DFT results

We ran r2SCAN + SOC on hexagonal scandium aluminum carbide (ScAl3C3) (P63/mmc) (remark: The undoped crystal's own electrons and holes change the coefficient by 10 μV/K or more up to 10¹⁹ per cm³ at 600 K and up to 10²⁰ at 900 K, and the second set's often at heavier doping and lower temperature too. Those values, of which some even have their sign reversed, hang on the gap, and on giving electrons and holes the same relaxation time. r2SCAN usually makes a gap too narrow. HSE06 gives these bands a gap of 0.74 eV) and found that its intrinsic Seebeck coefficient at room temperature is -15 μV K⁻¹, its intrinsic Seebeck coefficient at 600 K is -39 μV K⁻¹ and its intrinsic Seebeck coefficient at 900 K is -49 μV K⁻¹.

We ran HSE06 + SOC on orthorhombic GeSbS (Pnna) and found that its undoped a-axis Seebeck coefficient at 900 K is -694 μV K⁻¹, its thermoelectric power of the undoped crystal parallel to the b axis at 900 K is -654 μV K⁻¹ and its S_c (undoped, 900 K) is -777 μV K⁻¹.